Simulation summary

cubic Bi2CsKO6 (space group Fm-3m) by PBE+D3(BJ) (remark: doubtful: the cell and its end members may not have kept one structure) => excess enthalpy over a mechanical mixture of Pm-3m CsBiO3 and Pm-3m KBiO3 9.782 meV/atom